hexagonal ScAgGe in P-62m, r2SCAN structure; LAK + Boltzmann transport with a constant mean free path (remark: not checked against measurements); [ρ(B) − ρ(0)]/ρ(0) (orbital, B ⊥ J, mean of three axes, Bλ = 100 T nm): 3.0 %; [ρ(B) − ρ(0)]/ρ(0) (orbital, B ⊥ J, mean of three axes, Bλ = 1000 T nm): 120 %; relative resistivity change from orbital motion in a longitudinal magnetic field, averaged over three axes at Bℓ = 100 T nm: 1.0 %; relative resistivity change from orbital motion in a longitudinal magnetic field, averaged over three axes at Bℓ = 1000 T nm: 22 %
amorphous Al2O3 surface with an OH density of 7.2 nm⁻², reaction O-H* + Ru(cymene)(chd) → O-Ru(cymene)(chd·H)* (Ru(cymene)(chd) = (1,3-cyclohexadiene)(p-cymene)ruthenium), 1.11 nm² cell; ωB97M-V//r²SCAN+rVV10 (remark: r2SCAN+rVV10 missed its lab check on barriers; a lower path may exist; crowded by its periodic images; one patch of a glass that a learned potential made; the saddle may be that of another motion; the slab has a lower form); saddle-point energy relative to the isolated reactants: -0.43 eV
gaseous GeCl2(OiPr), name: dichloro(isopropoxo)germanium; PBE0-D3(BJ)//ωB97X-D3(BJ) (remark: not checked against measurements); vertical ionization potential: 8.89 eV; VEA: 2.32 eV; adiabatic electron affinity: 3.41 eV; vertical detachment energy of the anion: 4.21 eV
the Cu adatom on Al/Cu-terminated C2/m CuAl(20-1), top atoms shifted to the lowest form found in the cut's own cell, cell with β = 125°; r²SCAN + transition-state theory with r²SCAN vibrations (remark: this method missed its lab check on pure metals' adatoms; this form of the face wouldn't be stable in equilibrium); lg D_defect (D in cm²/s, 300 °C, along [0-10]): -7.9; log₁₀ δD (surface mass transport, cm³/s, 100 °C, along [0-10], stoichiometric): -27.9; log₁₀ δD (surface mass transport, cm³/s, 300 °C, along [0-10], stoichiometric): -21.7; log₁₀ δD (surface mass transport, cm³/s, 400 °C, along [0-10], stoichiometric): -20.0
amorphous Si3N4 with 4.3 NH2 and 4.3 NH per nm², Hf(NO3)4 adsorbed, 1.16 nm² cell, gas at 10 Pa; transition-state theory on ωB97M-V//r²SCAN+rVV10 (remark: not checked against measurements; one patch of a glass that a learned potential made; the slab has a lower form); log10 of the equilibrium fractional coverage by the intact molecule at 250 °C, ignoring reactions: 0.0
amorphous multicomponent oxide with In, Ga and Zn cations in a mole ratio of 2:1:1, In atom (bonded to 5 O and 1 H; to 5 O without the defect; 1.82 Å from the defect) at an O vacancy holding one H (charge +1; as H on metal; the missing O was bonded to 1 In, 1 Ga and 2 Zn; nearest metals In at 1.9 Å, Zn at 2.0 Å, Zn at 2.1 Å, Ga at 2.2 Å and Ga at 3.6 Å); r²SCAN (remark: such values missed their lab check, which had only other elements; a learned potential made the glass); ¹¹⁵In C_Q: -299 MHz; EFG tensor asymmetry: 0.09
gas-phase ion-pair formation e⁻ + nPrCHO → nPr⁺ (rearranged) + HCO⁻ + e⁻, parent molecule: butanal; B2GP-PLYP-D3(BJ)//ωB97X-D3(BJ) (remark: not checked against measurements); minimum energy thermochemically required for the reaction at 0 K: 10.42 eV
aqueous cleavage of the Si-N bond of Si(OSi(OH)3)(OH)2-NHSiH3 (a cluster model of nitride with silica on it) by HF, 3 further explicit waters, etchant at 1 mol/L, associative path; LC-ωPBE-D3(BJ)/SMD//B3LYP-D4 (remark: this method missed its lab check; the change with temperature is unreliable; ωB97M-V's Si-N barriers are far below those from measured etch rates); log10 of the per-bond transition state theory rate in s⁻¹ at 80 °C in 1 M etchant: 5.3